compound	space group	system	theory	remark	surface energy [J/m2]	measured
FeGeSi	Ima2, orthorhombic	(010) slab, 11.4 Å thick film	PBEsol	-	1.92	-
CaSc2ZrO6	P21/c	(010) surface, 10.3 Å film	rigid-ion Morse (force field)	-	1.24	-
CaAg4Bi2	R-3m, rhombohedral	(10-10) slab, 7.0 Å thick film	PBE	-	0.57	-
TiGeSi	Fdd2, orthorhombic	(010) slab, 4.3 Å thick film	vdW-DF-cx	doubtful: it includes the strain energy of another functional's geometry	1.90	-
Fe	Fm-3m, cubic	(111) slab, 9.8 Å thick film	PBEsol	doubtful	2.97	Fe (δ, Im-3m): mean surface energy 2.08 J/m² (at the melting point)
TaTiC2	P4/mmm, tetragonal	(110) slab, 4.4 Å thick film	PBEsol	-	2.07	-
RuCoNiGe6	Imm2, orthorhombic	(110) slab, 9.8 Å thick film	r2SCAN+rVV10	doubtful: it includes the strain energy of another functional's geometry	1.17	-
CaAlAs	P3m1, trigonal	(11-20) slab, 9.9 Å thick film	PBEsol	-	0.79	-
TiPtGe2	Pmn2_1, orthorhombic	(100) slab, 3.7 Å thick film	PBE	doubtful: it includes the strain energy of another functional's geometry	1.18	-
HfN	P63/mmc	(10-10) surface, 13.6 Å film	PET-OMat-S (machine-learned potential)	-	1.54	-
Pt2Si	I4/mmm	(100) surface, 9.9 Å film	PBE	-	1.51	-
Li2SnN2	P-3m1, trigonal	(11-20) slab, 6.5 Å thick film	MACE-MPA-0 (machine-learned potential)	-	1.22	-
TaNbP2	Imm2, orthorhombic	(100) slab, 8.3 Å thick film	PBEsol	doubtful: it includes the strain energy of another functional's geometry	3.10	-
MgLa2TiO6	P21/c	(010) surface, 8.5 Å film	LDA	doubtful: it includes the strain energy of another functional's geometry	1.41	-
TiNbO4	I-4m2	(100) surface, 5.9 Å film	MACE-MPA-0 (machine-learned potential)	-	0.77	-
PbCdSSe	R3m, rhombohedral	(11-20) slab, 6.3 Å thick film	r2SCAN+rVV10	-	0.45	-
ZrTiN2	Pmmn, orthorhombic	(010) slab, 6.7 Å thick film	PBE	-	1.23	-
AgIn2	P-3m1, trigonal	(10-11) slab, 13.4 Å thick film	PBE	-	0.52	-
PtAu	R-3m, rhombohedral	(10-10) slab, 4.1 Å thick film	PET-OMat-S (machine-learned potential)	-	1.26	-
LaNi2B2C	I4/mmm, tetragonal	(100) slab, 3.8 Å thick film	r2SCAN+rVV10	doubtful: it includes the strain energy of another functional's geometry	2.04	-
GaAlPSb	P3m1, trigonal	(11-20) slab, 4.1 Å thick film	PBE	-	0.35	-
Zn4S2SeTe	Cm	(010) surface, 10.1 Å film	LDA	doubtful: it includes the strain energy of another functional's geometry	0.47	-
MoN	P6_3/mmc, hexagonal	(11-20) slab, 5.7 Å thick film	PBE	doubtful: it includes the strain energy of another functional's geometry	2.31	-
Bi2OSe2	P4/nmm, tetragonal	(100) slab, 4.0 Å thick film	MACE-MPA-0 (machine-learned potential)	-	0.22	-